{"compound": "triclinic Cu2C3S3", "space_group": "P-1", "method": "AM05", "density of states within about 0.4 eV of the Fermi level [states/eV per atom]": 0.225}
{"compound": "orthorhombic lanthanum platinum nickel silicide (La2Pt3NiSi4)", "space_group": "C222", "method": "rev-vdW-DF2", "density of states within about 0.4 eV of the Fermi level [states/eV per atom]": 0.532}
{"compound": "cubic ZnCu intermetallic", "space_group": "Fd-3m", "method": "PBEsol", "density of states within about 0.4 eV of the Fermi level [states/eV per atom]": 0.272}
{"compound": "tetragonal hafnium zirconium nitride (Hf3Zr2N5)", "space_group": "I4/mmm", "system": "C_N (next to 1 Hf and 5 Zr), substituted fraction x = 1/25", "method": "r²SCAN+D3(BJ)", "density of states within about 0.4 eV of the Fermi level [states/eV per atom]": 0.312}
{"compound": "tetragonal vanadium palladium arsenide (VPd5As)", "space_group": "P4/mmm", "method": "r2SCAN", "density of states within about 0.4 eV of the Fermi level [states/eV per atom]": 0.511, "spin polarisation near the Fermi level [%]": 56.92, "largest spin moment on one atom [μB]": 2.079}
{"compound": "monoclinic Ge6Si5C3", "space_group": "Cm", "system": "P_C (next to 4 Ge), substituted fraction x = 1/6", "method": "GFN1-xTB (tight binding)", "density of states within about 0.4 eV of the Fermi level [states/eV per atom]": 0.149}
{"compound": "Hf3N", "space_group": "P6322", "system": "neutral N vacancy, 24-atom cell", "method": "LDA", "density of states within about 0.4 eV of the Fermi level [states/eV per atom]": 0.672}
{"compound": "monoclinic TiPd2Au4 intermetallic", "space_group": "C2/m", "system": "Sc_Ti, substituted fraction x = 1/4", "method": "HSE06", "density of states within about 0.4 eV of the Fermi level [states/eV per atom]": 0.378}
{"compound": "tetragonal Ca2Zn4InGa3 intermetallic", "space_group": "P-4m2", "system": "Mg_In, substituted fraction x = 1/4", "method": "optB88-vdW", "density of states within about 0.4 eV of the Fermi level [states/eV per atom]": 0.361}
{"compound": "triclinic Mo3VS3Te5", "space_group": "P1", "system": "Ta_Mo (site 1 of 3), substituted fraction x = 1/6", "method": "rVV10", "remark": "doubtful: it relaxed to a cell whose proportions differ from the given one's by over 8%", "density of states within about 0.4 eV of the Fermi level [states/eV per atom]": 0.518}
{"compound": "Sc2C", "space_group": "P-3m1", "system": "Ge substituting for C, 5.56% Ge", "method": "HSE06", "density of states within about 0.4 eV of the Fermi level [states/eV per atom]": 0.571}
{"compound": "δ′-dititanium nitride", "space_group": "I4_1/amd", "system": "Si_Ti, doped with 2.78% silicon", "method": "HSE06", "density of states within about 0.4 eV of the Fermi level [states/eV per atom]": 0.312}
{"compound": "HfTi2TaN4", "space_group": "P3m1", "system": "Nb substituting for Ta (site 2 of 2), 25% Nb", "method": "AM05", "density of states within about 0.4 eV of the Fermi level [states/eV per atom]": 0.368}
{"compound": "Ti2Ge", "space_group": "P31m", "system": "Zn substituting for Ge (site 1 of 2), 1 in 9", "method": "PBEsol", "density of states within about 0.4 eV of the Fermi level [states/eV per atom]": 0.803}
{"compound": "tetragonal hafnium copper germanide (HfCuGe2)", "space_group": "P4/nmm", "system": "Y_Hf, substituted fraction x = 1/8", "method": "HSE06", "density of states within about 0.4 eV of the Fermi level [states/eV per atom]": 0.322}
{"compound": "monoclinic titanium platinum silicide (Ti3PtSi4)", "space_group": "Pm", "system": "v_Pt^{0}, 32-site supercell", "method": "PBEsol", "density of states within about 0.4 eV of the Fermi level [states/eV per atom]": 0.587}
{"compound": "rhombohedral V2CGe", "space_group": "R3m", "system": "Va_C^{0}, 28-site supercell", "method": "vdW-DF2", "density of states within about 0.4 eV of the Fermi level [states/eV per atom]": 0.657}
{"compound": "rhombohedral strontium scandium iron oxide (SrSc2FeO6)", "space_group": "R-3", "method": "HSE06", "density of states within about 0.4 eV of the Fermi level [states/eV per atom]": 0.270, "spin polarisation near the Fermi level [%]": 100, "largest spin moment on one atom [μB]": 3.708}
{"compound": "Cu6InO8", "space_group": "Fm-3m", "method": "r2SCAN", "density of states within about 0.4 eV of the Fermi level [states/eV per atom]": 0.436}
{"compound": "rhombohedral LaMnAl3 intermetallic", "space_group": "R-3m", "system": "Co_Mn, substituted fraction x = 1/7", "method": "SCAN+rVV10", "density of states within about 0.4 eV of the Fermi level [states/eV per atom]": 0.338}
{"compound": "triclinic molybdenum zinc oxide (Mo2ZnO4)", "space_group": "P-1", "system": "v_Mo^{0} (site 2 of 2), 42-site supercell", "method": "BEEF-vdW", "density of states within about 0.4 eV of the Fermi level [states/eV per atom]": 0.280}
{"compound": "MgNbPd6", "space_group": "P4/mmm", "system": "neutral Pd vacancy (next to 4 Mg and 8 Pd), 32-atom cell", "method": "LDA", "density of states within about 0.4 eV of the Fermi level [states/eV per atom]": 0.521}
{"compound": "tetragonal LaPd9In2 intermetallic", "space_group": "P4/mmm", "system": "Mg_In, substituted fraction x = 1/4", "method": "TM", "density of states within about 0.4 eV of the Fermi level [states/eV per atom]": 0.704}
{"compound": "SrCaIr2Si2", "space_group": "P4mm", "system": "neutral Sr vacancy, 24-atom cell", "method": "PBEsol", "density of states within about 0.4 eV of the Fermi level [states/eV per atom]": 0.484}